DFT results

With r2SCAN+rVV10, we obtain for Ba4TiAs4 (space group P-43n) a nearest-neighbour Ti–As distance of 2.47 angstrom and a nearest-neighbour Ba–As distance of 3.31 angstrom. Calculations on NaGaPH (space group P3m1) with r²SCAN yield a nearest-neighbour Ga–H distance of 1.64 angstrom, a nearest-neighbour Ga–P distance of 2.35 angstrom and a nearest-neighbour Na–H distance of 2.41 angstrom. Calculations on Sc5Ag4Zn (space group P4/mmm) with r²SCAN yield a nearest-neighbour Sc–Zn distance of 2.90 angstrom and a nearest-neighbour Sc–Ag distance of 2.95 angstrom. With r2SCAN+rVV10, we obtain for Y6MoSb2 (space group P-62m) a nearest-neighbour Y–Mo distance of 2.92 angstrom and a nearest-neighbour Y–Sb distance of 3.17 angstrom. With r²SCAN, we obtain for YScAgZn (space group F-43m) a nearest-neighbour Sc–Ag distance of 3.03 angstrom, a nearest-neighbour Y–Ag distance of 3.03 angstrom and a nearest-neighbour Y–Zn distance of 3.03 angstrom. With r2SCAN+rVV10, we obtain for C26H34Ag2N10O6 (space group P-1) a nearest-neighbour O–H distance of 0.98 angstrom, a nearest-neighbour N–H distance of 1.01 angstrom, a nearest-neighbour C–H distance of 1.08 angstrom, a nearest-neighbour C–O distance of 1.25 angstrom, a nearest-neighbour C–N distance of 1.33 angstrom and a C–C nearest-neighbor distance of 1.39 angstrom. With r2SCAN+rVV10, we obtain for CsYTe2 (space group R-3m) a nearest-neighbour Y–Te distance of 3.11 angstrom and a nearest-neighbour Cs–Te distance of 3.77 angstrom. Calculations on Cs2RbHgH5 (space group I4/mcm) with r²SCAN yield a nearest-neighbour Hg–H distance of 1.80 angstrom, a nearest-neighbour Cs–H distance of 3.05 angstrom and a nearest-neighbour Rb–H distance of 3.13 angstrom.